DFT results

At the HSE06 level, a neutral Zr vacancy (11-fold site) in Zr6CoSe2 [P31m] (27-atom cell) shows a density of states within about 0.4 eV of the Fermi level of 0.550 states/eV per atom.

According to BEEF-vdW, Mn_Cu in AuCu3 [P63/mmc, hexagonal] (1 of 18 replaced) (remark: doubtful) has a density of states within about 0.4 eV of the Fermi level of 0.346 states/eV per atom.

At the HSE06 level, P_O (next to 2 Cu) in distrontium copper trioxide (Sr2CuO3) [Immm, orthorhombic] (1 of 15 replaced) (remark: doubtful: the cells may be in different spin or electronic states, so their differences needn't come from the stated change) shows a density of states within about 0.4 eV of the Fermi level of 0.039 states/eV per atom.

At the r2SCAN level, Ti5Cr3N8 [P4mm, tetragonal] shows a density of states within about 0.4 eV of the Fermi level of 0.347 states/eV per atom, a spin polarisation near the Fermi level of -7.35 %, a shear modulus (Hill average) of 192.5 GPa, a Young's modulus (Hill average) of 469.5 GPa, an elastic constant C11 of 527.9 GPa and an elastic constant C12 of 171.6 GPa.

At the WC level, Va_Zn^{×} in Pt2CuZn [R-3m, rhombohedral] (supercell size: 36 atoms) shows a density of states within about 0.4 eV of the Fermi level of 0.467 states/eV per atom.

According to PBEsol, Ba8Au5Ag [I-4, tetragonal] has a density of states within about 0.4 eV of the Fermi level of 0.789 states/eV per atom.

According to HSE12s, Va_O^{×} in Hf6O [R-3, rhombohedral] (supercell size: 28 atoms) has a density of states within about 0.4 eV of the Fermi level of 0.434 states/eV per atom.

According to PBEsol, Ge7C [P-43m, cubic] has a density of states within about 0.4 eV of the Fermi level of 0.129 states/eV per atom, a shear modulus (Hill average) of 49.88 GPa, a Young's modulus (Hill average) of 124.8 GPa, a highest zone-centre vibration of the computed cell of 504.3 cm⁻¹, an energy of mixing from C and Ge in the Fd-3m structure of 301.1 meV/atom and a Poisson's ratio (Hill average) of 0.251.

At the rVV10 level, Pt2Ni2Cu3Ru [I4mm] shows a density of states within about 0.4 eV of the Fermi level of 1.340 states/eV per atom, a spin polarisation near the Fermi level of -9.25 % and a largest spin moment on one atom of 0.219 μB.

According to r²SCAN+D3(BJ), Nb3VS8 [Imm2, orthorhombic] (remark: doubtful) has a density of states within about 0.4 eV of the Fermi level of 0.347 states/eV per atom and a spin polarisation near the Fermi level of -46.02 %.

According to r2SCAN, Cu_Au in La2Au [Pnma, orthorhombic] (1 of 8 replaced) has a density of states within about 0.4 eV of the Fermi level of 0.904 states/eV per atom.

At the PBEsol level, Pt2Ni3Sn4 [P3m1, trigonal] shows a density of states within about 0.4 eV of the Fermi level of 0.447 states/eV per atom.

According to PBEsol, PtAuAl4 [P4/mmm, tetragonal] has a density of states within about 0.4 eV of the Fermi level of 0.361 states/eV per atom.

At the HSE06 level, Va_Sc^{×} in Mg7Sc [I4/mmm, tetragonal] (supercell size: 72 atoms) shows a density of states within about 0.4 eV of the Fermi level of 0.447 states/eV per atom.

According to PBEsol, La8P4S3 [C2/m, monoclinic] has a density of states within about 0.4 eV of the Fermi level of 0.583 states/eV per atom, a shear modulus (Hill average) of 40.39 GPa, a Young's modulus (Hill average) of 102.2 GPa, a Poisson's ratio (Hill average) of 0.266, a longitudinal speed of sound in a polycrystal of 4.829 km/s and a transverse speed of sound in a polycrystal of 2.727 km/s.

According to rev-vdW-DF2, Va_Sn^{×} (site 5 of 6) in Sn3Ge3Si [Cm, monoclinic] (supercell size: 42 atoms) has a density of states within about 0.4 eV of the Fermi level of 0.208 states/eV per atom.

At the r2SCAN level, a (010)-oriented SrPt2As2 surface [P21/c, monoclinic] (slab thickness = 8.9 Å) (remark: doubtful: the cells may differ in a second way, such as a distortion that only some of them made, so their differences needn't come from the stated change) shows a density of states within about 0.4 eV of the Fermi level of 0.428 states/eV per atom.

According to HSE06, Al_Nb^{×} in Nb2V3Al [R-3m, rhombohedral] (supercell size: 24 atoms) has a density of states within about 0.4 eV of the Fermi level of 0.728 states/eV per atom.

According to PBEsol, Zr_Ti in HfTiTaPd [P4mm, tetragonal] (1 of 8 replaced) has a density of states within about 0.4 eV of the Fermi level of 0.904 states/eV per atom.

According to PBEsol, a neutral Cu vacancy in Ba2CuO2F2 [I4/mmm] (35-atom cell) has a density of states within about 0.4 eV of the Fermi level of 0.152 states/eV per atom.

At the PBEsol level, Co12Al11CdSi6 [P31m] shows a density of states within about 0.4 eV of the Fermi level of 0.606 states/eV per atom.

At the HSE06 level, Ge_Ti^{×} (14-fold site) in Ti5Ge2Si [Fmmm, orthorhombic] (supercell size: 32 atoms) shows a density of states within about 0.4 eV of the Fermi level of 0.625 states/eV per atom.

According to r2SCAN, Ca2AgZn3Sn4 [P-4m2, tetragonal] has a density of states within about 0.4 eV of the Fermi level of 0.230 states/eV per atom.

At the SCAN+rVV10 level, Va_Cu^{×} in YScCu [P4/nmm, tetragonal] (supercell size: 24 atoms) shows a density of states within about 0.4 eV of the Fermi level of 1.091 states/eV per atom.